First-principles data

Cd$_{2}$SrGe$_{2}$ (#139) | r2SCAN | total magnetic moment per atom: 0.0 Bohr magnetons per atom
Fe5Zn3 (R-3m) | r2SCAN | total magnetic moment per atom: 1.6 Bohr magnetons per atom